Calculations on CCHC* on Ru(10-11) with r2SCAN+rVV10//rev-vdW-DF2 (remark: the same calculation in rev-vdW-DF2 missed its lab check) yield a formation energy referenced to gas-phase CH4 and H2 of 3.10 eV.